Compound, Symmetry, Method, Imaginary part of the dielectric constant due to interband transitions at 0.5 eV, Imaginary part of the dielectric constant due to interband transitions at 0.75 eV, Imaginary part of the dielectric constant due to interband transitions at 1 eV, Imaginary part of the dielectric constant due to interband transitions at 1.25 eV, Imaginary part of the dielectric constant due to interband transitions at 1.5 eV, Imaginary part of the dielectric constant due to interband transitions at 2 eV
tetragonal SrAuGa6, "P4/mmm, tetragonal", r2SCAN meta-GGA, 47, 34, 29, 26, 21, 18